$\mathrm{V_{O}}^{×}$ (site 4 of 4) in Ba$_3$Fe$_2$SnO$_9$ in #123 (30-atom cell, from the pure elements) was studied in GGA-PBEsol, where its formation energy equals 1.6 eV. Within GGA-PBEsol, $\mathrm{Pt_{Ge}}^{×}$ (9-fold site) in Ca$_2$PtGe$_2$ in #12 (30-atom cell, from the pure elements) is found to have a formation energy of 0.2 eV. Within PET-OMAD-S (machine-learned potential), $\mathrm{V_{Se}}^{×}$ (site 1 of 3) in Pb$_4$Sn$_2$Se$_3$Te$_3$ in #1 (24-atom cell, from the pure elements) (remark: doubtful: the cell isn't fully relaxed) is found to have a formation energy of 2.1 eV. $\mathrm{Al_{Zr}}^{×}$ in ZrGaAl$_2$ in #139 (36-atom cell, from the pure elements) was studied in HSE (remark: doubtful: it includes the strain energy of another functional's geometry), where its formation energy equals 3.1 eV. Within WC, $\mathrm{In_{i}}^{×}$ in InGa$_4$AlSb$_6$ in #3 (24-atom cell, from the pure elements) (remark: doubtful: it includes the strain energy of another functional's geometry) is found to have a formation energy of 1.5 eV. Within PET-OMat-S (machine-learned potential), $\mathrm{Ga_{Si}}^{×}$ (4-fold site) in La$_2$Ni$_4$GaSi$_3$ in #115 (30-atom cell, from the pure elements) is found to have a formation energy of 0.4 eV. $\mathrm{Te_{In}}^{×}$ in InBi$_2$Te$_4$ in #166 (28-atom cell, from the pure elements) was studied in MACE-MPA-0 (machine-learned potential) (remark: doubtful: it includes the strain energy of another functional's geometry), where its formation energy equals 1.3 eV. $\mathrm{Al_{Rh}}^{×}$ in Hf$_3$Rh$_2$NiInAl$_2$ in #8 (27-atom cell, from the pure elements) was studied in HSE (remark: doubtful: it includes the strain energy of another functional's geometry), where its formation energy equals 1.8 eV. Within GGA-PBEsol, $\mathrm{V_{Ba}}^{×}$ (14-fold site) in Ba$_6$PdN in #12 (32-atom cell, from the pure elements) is found to have a formation energy of 1.0 eV. Within SevenNet-0 (machine-learned potential), $\mathrm{v_{V}}^{×}$ (site 1 of 2) in HfV$_3$C$_4$ in #166 (32-atom cell, from the pure elements) is found to have a formation energy of 4.9 eV. Within HSE, $\mathrm{Al_{Ge}}^{×}$ in CaAl$_3$Ge in #1 (25-atom cell, from the pure elements) (remark: doubtful: it includes the strain energy of another functional's geometry) is found to have a formation energy of 0.2 eV. Within r²SCAN, a neutral La vacancy in rhombohedral LaGaO3 in R-3c (30-atom cell, from the pure elements) is found to have a formation energy of 13.7 eV. Within GGA-PBEsol, $\mathrm{V_{Ba}}^{×}$ (next to 2 Ag and 10 Zn) in Ba$_2$AgZn$_3$ in #69 (24-atom cell, from the pure elements) is found to have a formation energy of 2.6 eV. $\mathrm{V_{Hg}}^{×}$ (site 2 of 2) in CdHg$_2$Zn$_3$Te$_6$ in #8 (36-atom cell, from the pure elements) was studied in DFT-LDA (remark: doubtful: it includes the strain energy of another functional's geometry), where its formation energy equals 2.0 eV. $\mathrm{V_{Pb}}^{×}$ (next to 3 S) in Pb$_5$ZnS$_5$Te in #1 (24-atom cell, from the pure elements) was studied in GGA-PBEsol, where its formation energy equals 2.3 eV. $\mathrm{V_{W}}^{×}$ in WPd$_2$ in #71 (27-atom cell, Pd-rich) was studied in GGA-PBEsol, where its formation energy equals 1.8 eV. Within MACE-MPA-0 (machine-learned potential), $\mathrm{V_{B}}^{×}$ (next to 2 B, 4 Fe and 4 Ni) in FeNi$_3$B$_2$ in #5 (36-atom cell, from the pure elements) is found to have a formation energy of 1.2 eV. Within HSE, $\mathrm{Al_{Co}}^{×}$ in Rh$_2$CoAl$_4$ in #123 (28-atom cell, from the pure elements) (remark: doubtful: it includes the strain energy of another functional's geometry) is found to have a formation energy of 0.2 eV. A neutral P interstitial in LaMnRuP2 in I-4m2 (25-atom cell, from the pure elements) was studied in GGA-PBEsol, where its formation energy equals 2.5 eV. Within GGA-PBEsol, $\mathrm{V_{Ta}}^{×}$ in Ti$_5$TaAl$_2$C$_4$ in #164 (48-atom cell, from the pure elements) is found to have a formation energy of 6.3 eV. Within TM, $\mathrm{C_{i}}^{×}$ in Hf$_2$Pd$_9$Bi in #123 (24-atom cell, from the pure elements) (remark: doubtful: it includes the strain energy of another functional's geometry) is found to have a formation energy of 2.6 eV. $\mathrm{V_{Y}}^{×}$ (next to 6 Sb) in Y$_4$Sb$_3$Bi in #221 (32-atom cell, from the pure elements) was studied in r²SCAN+rVV10, where its formation energy equals 5.5 eV. $\mathrm{V_{Ni}}^{×}$ (site 1 of 3) in La$_2$Ni$_4$AuSb$_3$ in #115 (30-atom cell, from the pure elements) was studied in GGA-PBEsol, where its formation energy equals 0.4 eV. $\mathrm{V_{Pt}}^{×}$ (site 1 of 3) in Pt$_5$AgZn$_6$ in #65 (36-atom cell, from the pure elements) was studied in BEEF-vdW (remark: doubtful: it includes the strain energy of another functional's geometry), where its formation energy equals 1.3 eV.